Simulation summary

| formula | symmetry | theory | product of resistivity and electron mean free path along the least favourable axis [×10⁻¹⁶ Ω m²] |
|---|---|---|---|
| Zr5Pb3Ge | P63/mcm | DFT-r2SCAN | 32.6 |